adsorbate-free monoclinic HfO2(-111), reaction Hf(NMe2)4 → Hf(NMe2)3* + NMe2* (dissociative adsorption), 1.31 nm² cell; r2SCAN+rVV10 (remark: other bonds change too; the saddle covers only a later part of the step); Hf-O distance at the transition state (a bond that the reaction forms) 2.10 Å; N-Hf distance at the transition state (a bond that the reaction forms) 2.33 Å; Hf-N distance at the transition state (a bond that the reaction breaks) 2.78 Å; lower bound on the transition state's imaginary frequency 45 cm-1
anatase TiO2 with 2 Lu for Ti and 1 O vacancy in 16 formula units, lowest arrangement found, stress-free; LDA (remark: the same calculation in r2SCAN+rVV10 missed its lab check; the rutile cell can't hold a distortion that may lower it; these methods wrongly put other TiO2 phases below rutile); energy relative to the rutile phase -19.8 meV per formula unit
the reaction MoCpN* → MoN* + (Cp)* on Mo(110); harmonic transition-state theory on RPBE//rev-vdW-DF2; log10 of the forward rate constant in s⁻¹ (200 °C) 2.9; log10 of the forward rate constant in s⁻¹ (300 °C) 4.6; log10 of the forward rate constant in s⁻¹ (400 °C) 5.9; log10 of the backward rate constant in s⁻¹ (300 °C, per site at unit coverages) 7.4
gas-phase ion-pair formation e⁻ + GaMeI2 → GaMeI⁺ + I⁻ + e⁻; PBE0-D3(BJ)//ωB97X-D3(BJ) (remark: not checked against measurements); thermochemical threshold energy at 0 K 6.84 eV
reaction Ru(CH2CHCHCH2)(CO)3(g) + H2(g) → Ru(s) + 2 C2H4(g) + 3 CO(g); rev-vdW-DF2 (remark: this method missed its lab check, putting depositions too far uphill); electronic reaction energy 2.71 eV; reaction free energy with each gas at 1 bar (200 °C) 0.38 eV; reaction free energy with each gas at 1 bar (300 °C) -0.09 eV; reaction free energy with each gas at 1 bar (400 °C) -0.55 eV
the gas-phase dissociative electron attachment e⁻ + Hf(CF3)(OMe)3 → Hf(OMe)3 + CF3⁻; r2SCAN-D4//ωB97X-D3(BJ) (remark: not checked against measurements); thermochemical threshold energy at 0 K 1.78 eV
gaseous Ni(PF3)4, name: tetrakis(trifluorophosphine)nickel; ωB97M-V//ωB97X-D3(BJ); Ni 3d share of the orbital emptied by vertical ionization 66 %; P 3p share of the orbital emptied by vertical ionization 14 %; P 3s share of the orbital emptied by vertical ionization 8 %; F 2p share of the orbital emptied by vertical ionization 7 %; share of the orbital emptied by vertical ionization that lies outside the free atoms' occupied shells 5 %; root-mean-square radius of the orbital emptied by vertical ionization 1.4 Å
Si(100)-(2×1):H,OH with one of each on every dimer and all OH along the same edge of the row, Cl atom (in Cl2HSi; bonded to Si; one of 2 alike) of reacted SiHCl3 (split into Cl2H2OSi (with OH from the slab, with no bond to the surface) and Cl (on Si)), coverage 0.85 per nm²; r2SCAN ΔSCF on r2SCAN+rVV10 geometries (remark: not checked against measurements; other products may be lower); core-level Cl 2p3/2 binding-energy shift (relative to Cl bonded to Si in gaseous SiHCl3) -1.97 eV; initial-state part of the Cl 2p3/2 shift (relative to Cl bonded to Si in gaseous SiHCl3) -0.89 eV; final-state (screening) part of the Cl 2p3/2 shift (relative to Cl bonded to Si in gaseous SiHCl3) -1.08 eV
second transition state in the aqueous cleavage of the Sn-N bond of Sn(OH)3-NHSn(OH)3 (a cluster model of the oxidised surface of a nitride of Sn) by HF2⁻, 3 further explicit waters, etchant at 1 mol/L, a path on which the metal first binds the new group; at this point: Sn-F forms and H transfer; B3LYP-D4/C-PCM; Sn-N distance (bond to the leaving group) 2.205 Å; magnitude of the imaginary frequency 63 cm-1; Sn-F distance (forming bond) 3.101 Å; angle between the forming bond and the bond to the leaving group 92 degrees
gaseous MoO2F2⁻, doublet, anion of: difluorodioxomolybdenum; ωB97X-D3(BJ); zero-point energy 0.264 eV; lowest harmonic wavenumber 145 cm-1; highest harmonic wavenumber 1012 cm-1
ordered Ga0.125Al0.875N (Cm), La on the Al site (LaAl), an ordered alloy, on the 2a site with 4 N neighbours at a mean 1.90 Å, with the pure elements as reservoirs; HSE (remark: a hybrid suits this metal reservoir poorly; not checked against measurements); formation energy with Fermi level in mid gap 3.19 eV; most stable charge with Fermi level in mid gap 0.00 e; formation energy with Fermi level at valence band top (charge +1) 2.60 eV; formation energy with Fermi level at valence band top (charge 0) 3.19 eV
CH3CHOH(ads) → CH2CHOH(ads) + H(ads) on the Rh(111) surface; harmonic transition-state theory on RPBE//rev-vdW-DF2; log10 of the forward rate constant in s⁻¹ (200 °C) 6.2; log10 of the forward rate constant in s⁻¹ (300 °C) 7.3; log10 of the forward rate constant in s⁻¹ (400 °C) 8.1; log10 of the backward rate constant in s⁻¹ (300 °C, per site at unit coverages) 7.2